Simulation summary

LaI3 (lanthanum triiodide) [P6_3/m] by r2SCAN meta-GGA → mean atomic volume 41.1 Å^3/atom
ordered GaTe0.5Se0.5 [P-6m2], (0001) plane strained biaxially by +2.4% by PET-OMat-S+D3(BJ) (machine-learned potential) → mean atomic volume 28.0 Å^3/atom
Fe3CoNi2 [Pmmm], at 5 GPa by CHGNet 0.3.0 (machine-learned potential) → mean atomic volume 10.6 Å^3/atom
MgFeO3 [R-3], (0001) plane strained biaxially by -2% by DFT (PBE) → mean atomic volume 9.5 Å^3/atom
ordered W0.25Mo0.75S2 [Pmm2], (010) plane strained biaxially by +1.5% by r2SCAN+D3(BJ) → mean atomic volume 18.3 Å^3/atom
NaLaZr2O6 [Imm2] by r2SCAN meta-GGA → mean atomic volume 13.5 Å^3/atom
HfNiGe [F-43m] by DFT (PBEsol) → mean atomic volume 16.1 Å^3/atom
Co4HfZrSi4 [C2/m], uniaxial strain ∥ [001]: -0.75% by PET-OMat-S (machine-learned potential) → mean atomic volume 13.4 Å^3/atom
Pb2TiBiO6 [Fm-3m] by DFT-LDA → mean atomic volume 13.6 Å^3/atom
Mn5Se8 [C2/m] by DFT (PBEsol) → mean atomic volume 17.7 Å^3/atom
PbRu2SnO6 [P4/mmm], at 2 GPa by SevenNet-l3i5 (machine-learned potential) → mean atomic volume 12.5 Å^3/atom
In2NP [Pmc2_1], uniaxial strain ∥ [100]: +1% by DFT (PBEsol) → mean atomic volume 20.0 Å^3/atom